DFT results

| Compound | Symmetry | System | Method | Result |
|---|---|---|---|---|
| ZrNbGe2 | #71 | - | MACE-MPA-0 (machine-learned potential) | average volume per atom 18.0 Å³ per atom |
| GeSi2O6 | C222 | +3% biaxial strain in the (001) plane, other dimensions held | rigid-ion Morse (force field) | strain energy E_s 21.60 meV atom⁻¹; average in-plane stress (tensile positive) 7.378 GPa |